Calculated properties

| compound | case | method | remark | segregation energy from a substitutional site in bulk WSi2 (negative if bound) [eV] |
|---|---|---|---|---|
| Al substituting for Si at the (114)[1-10] symmetric tilt grain boundary in C11b WSi2 | substituting for Si 3.0 Å from the boundary plane, one solute atom per 0.82 nm² | DFT-r2SCAN | not checked against measurements | 0.08 |